Calculations on a 2D sheet of CdSn2I6 (C2/m, monoclinic) (1-layer-thick film) with HSE06+D3 yield a calculated smallest direct gap of 2.912 eV.
With HSE12s, we obtain for the (010) surface plane of anticotunnite Li2O (t_film = 6.2 Å) a calculated smallest direct gap of 3.938 eV.
Calculations on InSnBr3 (R3c, rhombohedral) with HSE06 yield a calculated smallest direct gap of 2.104 eV.
Calculations on the (110) surface plane of SrHN (I4mm, tetragonal) (t_film = 15.9 Å) with HISS yield a calculated smallest direct gap of 2.329 eV.
With GGA-PBEsol, we obtain for the (110) surface plane of CuAsO4 (I4_1md, tetragonal) (t_film = 6.7 Å) a calculated smallest direct gap of 0.398 eV.
Calculations on a 2D sheet of Bi2Te3 (Pnma, orthorhombic) (1-layer-thick film) with LDA yield a calculated smallest direct gap of 1.104 eV. Measurements on bulk Bi2Te3 (R-3m) find a smallest direct gap of 0.18 eV.
Calculations on In3Ga2AsSb4 (Imm2) with HISS yield a calculated smallest direct gap of 0.507 eV and a hole mass (harmonic mean over directions) of 0.079 m_e.
With mBEEF, we obtain for the (100) surface plane of Ba2CdB2O6 (C2/m, monoclinic) (t_film = 8.5 Å) a calculated smallest direct gap of 3.127 eV.
With HSE06+D3, we obtain for a 2D sheet of C3NH5Br (P-1, triclinic) (1-layer-thick film) a calculated smallest direct gap of 5.016 eV.
Calculations on a 2D sheet of CdHgTe2 (P2_1/c, monoclinic) (3L) with HSE06+D3(BJ) yield a calculated smallest direct gap of 1.399 eV and a hole mass (harmonic mean over directions) of 0.297 m_e.
Calculations on the (110) surface plane of Mg2ZnO3 (Cmc2_1, orthorhombic) (t_film = 9.8 Å) with GGA-PBEsol yield a calculated smallest direct gap of 2.498 eV.
Calculations on KHBr2 (P6_3/mmc, hexagonal) with optPBE-vdW yield a calculated smallest direct gap of 4.370 eV.
With GAM, we obtain for the (010) surface of Zn5S2SeTe2 (Cm) (4.0 Å film) a calculated smallest direct gap of 2.636 eV.
With GGA-PBEsol, we obtain for the (11-20) surface plane of In3GaP2Sb2 (R3m, rhombohedral) (t_film = 6.5 Å) a calculated smallest direct gap of 0.525 eV.
Calculations on the (010) surface plane of Sb4SeTe5 (Imm2, orthorhombic) (t_film = 12.3 Å) with HSE06 yield a calculated smallest direct gap of 0.237 eV.
Calculations on In2GaAsSb2 (I-4m2, tetragonal) with HISS+SOC yield a calculated smallest direct gap of 0.217 eV.